When Cd_Al (site 2 of 4) in InAl2N3 [P3m1, #156] (sublattice concentration 1/12) is calculated with DFT-PBEsol, the energy of substitution is 5.03 eV.
We ran DFT-PBE on the ZrSiS (100) surface [P4/nmm, #129] (3.5 Å thick film) and found that its work function φ is 4.62 eV.
When the hexagonal ZnSe (10-10) surface (13.8 Å thick film) is calculated with DFT-PBE, the ionisation energy is 5.65 eV. Measurements on ZnSe (F-43m) find an ionisation energy of 6.76 eV.
We ran r2SCAN+SOC on the ZrS (10-10) surface [P6_3/mmc, #194] (8.7 Å thick film) and found that its work function φ is 3.39 eV.
We ran HSE06@PBE on the PbSb2O6-type CaSb2O6 (11-20) surface [P-31m, #162] (10.5 Å thick film) and found that its ionisation energy is 8.55 eV.
We ran DFT (LDA) on a 2D sheet of Bi3Se4 [R-3m, #166] (number of layers: 1) and found that its work function φ is 4.74 eV.
We ran HSE03 on a (001)-oriented film of CsI (~8 Å thick, outermost Cs replaced by Rb) and found that its ionisation energy is 6.18 eV.
We ran DFT-PBE on the (10-10) surface of wurtzite AlN [P63mc] (5.4 Å film) and found that its ionisation energy is 5.65 eV. Experimentally, AlN (P63mc) has an ionisation energy of 9.5 eV (air-exposed epitaxial film, unchanged after sputter and anneal, synchrotron ARUPS).